We ran r2SCAN on monoclinic CrMoSb4 [Cm, #8] (+2.4% (001) biaxial strain, out-of-plane dimension fixed) and found that its nearest-neighbor distance averaged over all atoms is 2.830 Å, its shortest Cr–neighbor distance in the first coordination shell is 2.780 Å and its longest Cr–X distance (X = first-shell neighbor) is 3.096 Å.